Computed values

* TiN(111) with a full layer of O where the next N would be and H on 1/3 of those O, band of the symmetric Mo-O stretch of O bonded to Mo (one mode per cell) at the reacting site after the step O-H* + MoO2Cl2 → O-MoO2Cl* + HCl, 0.9 nm² surface cell: rev-vdW-DF2 (remark: an idealized termination; the product may have lower forms) d_avg of the bonds involved in the stretching mode 1.715 Å
* In-Ga-Zn oxide (amorphous, 3:1:2 metal atomic ratio), In atom (bonded to 5 O; to 6 O without the defect; 2.56 Å from the defect) at an O vacancy (charge +2; the missing O was bonded to 2 In and 1 Zn; nearest metals Zn at 2.2 Å, In at 2.6 Å, In at 2.6 Å, Zn at 2.9 Å and In at 3.1 Å): DFT (r2SCAN) (remark: such values missed their lab check, which had only other elements; a learned potential made the glass) ¹¹⁵In NQCC (C_Q) -244 MHz, electric field gradient asymmetry parameter 0.76
* hydroxylated α-cristobalite SiO₂(101) (single silanols, 4.9 OH/nm²), band of the bend of CH bonded to two C and Ir (mixed with the skeletal bend at CH bonded to two C and Ir; rock of CH2 bonded to two C; the 5th highest in wavenumber of 5 such; one mode per cell) at the reacting site after the step O-H* + Ir(MeCp)(chd) → O-Ir(chd)* + MeCpH (chd = 1,3-cyclohexadiene), 1.6 nm² surface cell: r2SCAN+rVV10 (remark: such values missed their lab check in r2SCAN+rVV10; the product may have lower forms) harmonic frequency ω 851 cm-1, ν̃_harm with H replaced by ²H 663 cm-1
* a shorted capacitor of polar (Pca21) Hf0.5Zr0.5O2 (001) between O-ended IrO2(100) electrodes, 8 cation planes thick, ordered alloy, rutile IrO2 strained to fit the film, abrupt single-domain model, polarization counted from cubic fluorite, with 1 O added for each outermost cation at its top interface, polarized toward the top interface, at the interface that the polarization points toward: r2SCAN+rVV10 (remark: not checked against measurements; the film reconstructed here) areal density of Hf(film)–Ir(electrode) contacts 5.0 per nm², min. contact length (film Hf to electrode Ir) 3.34 Å, mean separation of film Hf and electrode Ir atoms in contact across the interface 3.50 Å
* CrF3(01-12) at its fivefold site, reaction Cr* + 3 F* + 3 Al(CH3)3(g) → Cr vacancy + Cr(CH3)3(g) + 3 AlF(CH3)2(g) at a top Cr atom (originally bonded to 5 F), 1.27 nm² cell: HSE06-D3(BJ)//r2SCAN+rVV10 (remark: r2SCAN+rVV10 missed its lab check on which materials etch; includes a rearrangement of the surface) overall reaction energy, normalised to the number of atoms removed 4.55 eV
* the reaction Ta(CH3)3Cl2* → Ta(CH3)3Cl* + Cl* on Al-terminated Al3Ta(110) precovered with 7.2 Cl per nm², 1.4 nm² cell: rev-vdW-DF2 (remark: this method missed its lab check on clean surfaces' barriers; the layer has a lower arrangement that the search missed; the barrier may be far too high, as the path may not begin at the reactant's lowest pose; the surface itself rearranges; counts from the reactant's rearranged layer; may include a further rebuilding of the surface; only an estimate, as no saddle converged) transition-state energy referenced to the vapor-phase reactant 0.98 eV
* second intermediate in the aqueous cleavage of the Ge-Si bond of GeH3-SiH3 (a cluster model of SiGe) by F⁻ with NH4⁺, 3 further explicit waters, etchant at 1 mol/L, its parts already together, direct path with no adduct; at this point: with the bond broken and a new group on the center: B3LYP-D4/C-PCM Ge-Si bond distance (bond to the leaving group) 4.579 Å
* a free-standing (100) film of 6 cation layers cut from polar orthorhombic (Pca21) Hf0.5Zr0.5O2, polar axis c, Hf and Zr in alternate planes, 1×2 cell, bare, doped with 1 Ba for Hf and 1 O vacancy per 51 Å² cell, dopants in the middle layers: PBEsol on r2SCAN+rVV10 geometries (remark: not checked against measurements) E_sol per Ba (rocksalt BaO → monoclinic HfO₂) 1.287 eV per Ba
* bare amorphous InGaZnO4, etch step *GaCl + *O + HCl(g) → *GaCl-Cl + *O-H (HCl splitting its H-Cl bond; once the site has reacted with 1 HCl), at a site with one Ga that starts bonded to O at 1.82, O at 1.85, O at 1.87 and Cl at 2.14 Å, 1.16 nm² cell: r2SCAN+rVV10 (remark: one patch of a glass that a learned potential made) ZPE correction to E_ads (before reaction) 0.04 eV
* bare Ru(0001) surface, loss peak (mostly the antisymmetric deformation of CH3 bonded to C) in the infrared difference spectrum (after less before, reacting groups only, field normal to the surface, 20 cm-1 line width) of the step Et* → CH2=CH2* + H* (earlier: Et is adsorbed alone), 1.0 nm² surface cell: r2SCAN+rVV10 (remark: not checked against measurements; the product may have lower forms) infrared (IR) absorption intensity lost per simulation cell, as for one line of the same height 1.7 km/mol
* aqueous species Ni(NH₂OH)(OH)(H₂O)₄⁺, octahedral, triplet, ligand bound by 1 amine N, protonated at O on N; ligand, in any protonation state: hydroxylamine: B3LYP-D4/C-PCM with no outer waters internuclear distance between the most positively charged H and the O bonded to it 0.971 Å, ZPE 402.8 kJ/mol, CN(Ni) 6
* acac adlayer on Al/Ru-terminated RuAl(110), 1.77 nm² cell, acac: acetylacetonate: rev-vdW-DF2 (remark: the surface itself rearranges; a forced packing, past saturation) work function at a coverage of 4.5 per nm² 3.25 eV, mean net charge per adsorbate from Bader analysis, coverage 4.5 per nm² -1.38 e
* 4H-silicon carbide (P6₃mc), magnesium–beryllium defect pair (MgSi–BeSi), at two h-type Si lattice sites, spin moment 1 μB in the -1 charge state and 0 μB in the -2 charge state, the -2 state being metastable rather than the lowest-energy form: DFT (r2SCAN) (remark: the spin is unsure; such barriers missed their lab check, and real ones can be far lower) Marcus electron-capture barrier, q = -1 2.31 eV, classical hole capture barrier at charge -2 from the configuration coordinate diagram 0.94 eV, non-radiative hole-capture barrier by Marcus theory, starting from charge state -2 0.36 eV
* Ge(001)-(2×1):H surface, apart from the reacting sites, reaction SiH2Cl2(g) → SiH2Cl* + Cl* (dissociative adsorption; SiH2Cl goes to the Ge atom and Cl to the B atom) at the two atoms of one dimer (bare Ge and bare B), 2.56 nm² supercell: RPBE//r2SCAN+rVV10 (remark: r2SCAN+rVV10 missed its lab check on barriers; its electronic state is in doubt) barrier for the reverse reaction 1.31 eV
* beta-gallium oxide (C2/m), potassium on the gallium site (KGa), charge -2, on the Ga site with 6 O at 1.94 to 2.07 Å, atom: O with 2 Ga at 1.76 Å and 1 K at 2.29 Å, 2.3 Å from the defect: HSE06 ΔSCF on r2SCAN geometries (remark: such values missed their lab check) O 1s BE shift referenced to the same crystallographic site in the pristine host -1.94 eV, ΔEB(O 1s) relative to the perfect-crystal O site average -1.81 eV
* Si₃Ge (space group P-4m2) in which Pb replaces 6.25% of the Ge atoms (7.5×10²⁰ cm⁻³), ordered alloy, periodic dopants in charge state q = 0, undoped lattice parameters from r2SCAN, w/o SOC: TASK on r2SCAN geometries (remark: not checked against measurements) doped-to-undoped conduction band velocity ratio at the filling level for one electron per dopant, corrected for supercell band folding 1, spectral weight of the unfolded conduction band at the level corresponding to one electron per dopant 98 %, lead admixture in the conduction band at the level reached if each dopant gave one electron 2.3 %, projection of the pristine host conduction band onto the atom the dopant replaces, at the Fermi energy assuming one electron per dopant 1.6 %